When Rb4Ge12Si11 (Pm-3n) is calculated with r²SCAN+rVV10, the crystal density is 4.24 g/cm³, the formation energy ΔE<sub>cp</sub> relative to the most competing phases is 34 meV atom⁻¹, the atomization energy per atom is 3.94 eV per atom and the DOS(E<sub>F</sub>) is 0.40 per eV per atom.